When AgAs15 (No. 2) is calculated with r²SCAN+rVV10 shifted to the HSE06 gap, the calculated energy difference ΔE (absorption onset minus band gap) is 0.38 eV, the photon energy hν at the 10 per micron onset of direct absorption is 1.77 eV, the 589 nm absorption coefficient due to k-conserving transitions is 23 per μm and the ideal solar cell efficiency for a 0.5 μm thick absorber with direct absorption only is 21.5 %.
When CuY2P2O (No. 12) is calculated with r²SCAN shifted to the HSE06 gap, the calculated energy difference ΔE (absorption onset minus band gap) is 0.10 eV, the photon energy hν at the 10 per micron onset of direct absorption is 1.75 eV, the 589 nm absorption coefficient due to k-conserving transitions is 21 per μm and the ideal solar cell efficiency for a 0.5 μm thick absorber with direct absorption only is 9.0 %.
We ran r²SCAN shifted to the HSE06 gap with spin–orbit coupling on GaIn2BiS6 (No. 11) and found that its calculated energy difference ΔE (absorption onset minus band gap) is 0.09 eV, its photon energy hν at the 10 per micron onset of direct absorption is 2.79 eV, its 589 nm absorption coefficient due to k-conserving transitions is 0.00 per μm and its ideal solar cell efficiency for a 0.5 μm thick absorber with direct absorption only is 11.9 %.
We ran r²SCAN shifted to the HSE06 gap on Dy4O4Se3 (No. 38) (remark: 4f levels left out) and found that its calculated energy difference ΔE (absorption onset minus band gap) is 0.30 eV, its photon energy hν at the 10 per micron onset of direct absorption is 2.38 eV, its 589 nm absorption coefficient due to k-conserving transitions is 0.00 per μm and its ideal solar cell efficiency for a 0.5 μm thick absorber with direct absorption only is 14.0 %.
When AgS2 (No. 9) is calculated with r²SCAN shifted to the HSE06 gap, the calculated energy difference ΔE (absorption onset minus band gap) is 0.15 eV, the photon energy hν at the 10 per micron onset of direct absorption is 3.04 eV, the 589 nm absorption coefficient due to k-conserving transitions is 0.00 per μm and the ideal solar cell efficiency for a 0.5 μm thick absorber with direct absorption only is 8.2 %.
We ran r²SCAN+rVV10 shifted to the HSE06 gap on ZrTeSe4 (P2/m) and found that its calculated energy difference ΔE (absorption onset minus band gap) is 0.13 eV, its photon energy hν at the 10 per micron onset of direct absorption is 1.64 eV, its 589 nm absorption coefficient due to k-conserving transitions is 55 per μm and its ideal solar cell efficiency for a 0.5 μm thick absorber with direct absorption only is 29.3 %.
When NaCsF3 (No. 12) is calculated with r²SCAN shifted to the HSE06 gap, the calculated energy difference ΔE (absorption onset minus band gap) is 0.05 eV, the photon energy hν at the 10 per micron onset of direct absorption is 2.66 eV, the 589 nm absorption coefficient due to k-conserving transitions is 0.00 per μm and the ideal solar cell efficiency for a 0.5 μm thick absorber with direct absorption only is 9.3 %.
When EuSrGe2N4 (No. 82) is calculated with r²SCAN shifted to the HSE06 gap, the calculated energy difference ΔE (absorption onset minus band gap) is 0.49 eV, the photon energy hν at the 10 per micron onset of direct absorption is 3.16 eV, the 589 nm absorption coefficient due to k-conserving transitions is 0.00 per μm and the ideal solar cell efficiency for a 0.5 μm thick absorber with direct absorption only is 4.9 %.
We ran r²SCAN+rVV10 shifted to the HSE06 gap on K2Np3SnS8 (R3m) and found that its calculated energy difference ΔE (absorption onset minus band gap) is 0.01 eV, its photon energy hν at the 10 per micron onset of direct absorption is 2.40 eV, its 589 nm absorption coefficient due to k-conserving transitions is 3.8 per μm and its ideal solar cell efficiency for a 0.5 μm thick absorber with direct absorption only is 22.7 %.
We ran r²SCAN shifted to the HSE06 gap on Pd3CaF9 (No. 9) and found that its calculated energy difference ΔE (absorption onset minus band gap) is 0.02 eV, its photon energy hν at the 10 per micron onset of direct absorption is 2.25 eV, its 589 nm absorption coefficient due to k-conserving transitions is 0.00 per μm and its ideal solar cell efficiency for a 0.5 μm thick absorber with direct absorption only is 17.9 %.
We ran r²SCAN+rVV10 shifted to the HSE06 gap on SrSnGe2S6 (C2/c) and found that its calculated energy difference ΔE (absorption onset minus band gap) is 0.21 eV, its photon energy hν at the 10 per micron onset of direct absorption is 2.74 eV, its 589 nm absorption coefficient due to k-conserving transitions is 0.00 per μm and its ideal solar cell efficiency for a 0.5 μm thick absorber with direct absorption only is 15.9 %.
When NbInF5 (No. 74) is calculated with r²SCAN shifted to the HSE06 gap, the calculated energy difference ΔE (absorption onset minus band gap) is 1.39 eV, the photon energy hν at the 10 per micron onset of direct absorption is 3.73 eV, the 589 nm absorption coefficient due to k-conserving transitions is 0.00 per μm and the ideal solar cell efficiency for a 0.5 μm thick absorber with direct absorption only is 1.1 %.